{"formula": "cubic yttrium(III) oxide", "sg": "Ia-3, No. 206", "case": "Ca_Y–Ge_Y complex, +1 charge state, spin-1/2, at Y sites with 6 and 6 O neighbors at average distances of 2.28 and 2.28 Å respectively, near-C1 symmetry", "xc": "PBEsol on HSE06 geometries", "net spin on all the Ca atoms [electrons]": 0.00, "net spin on all the Ge atoms [electrons]": 0.00, "net spin on all the O atoms [electrons]": 1.03, "net spin on all the Y atoms [electrons]": -0.02}
{"formula": "GaN (gallium(III) nitride)", "case": "Ca_Ga–Mn_Ga complex, 0 charge state, S = 3/2, symmetry close to Cs", "xc": "PBEsol on HSE06 geometries", "net spin on all the Ca atoms [electrons]": 0.01, "net spin on all the Ga atoms [electrons]": 0.14, "net spin on all the Mn atoms [electrons]": 2.64, "net spin on all the N atoms [electrons]": 0.22}